Calculated properties

amorphous InGaZnO4 with a low mass density of 5.24 g cm⁻³, In atom (bonded to 5 O at 2.08 to 2.25 Å), defect-free, quenched sample 7 by HSE06 on r2SCAN geometries (remark: such values missed their lab check, which had only other elements; a learned potential made the glass) => quadrupole coupling C_Q of ¹¹⁵In 235 MHz